First-principles data

Ni6RuW2 (C2/m), 99Ru Mössbauer effect | DFT-r2SCAN | isomer shift (IS) at the Ru site relative to Ru metal: 0.12 mm/s | quadrupole coupling eQV_zz at the Ru site: -0.48 mm/s | V_zz(Ru): -6.21 ×10²¹ V/m² | η of the EFG at Ru: 0.07
Ca3RuN3 (Cmcm), 99Ru Mössbauer spectrum | DFT-r2SCAN | isomer shift (IS) at the Ru site relative to Ru metal: 0.26 mm/s | quadrupole coupling eQV_zz at the Ru site: -0.47 mm/s | V_zz(Ru): -6.06 ×10²¹ V/m² | η of the EFG at Ru: 0.30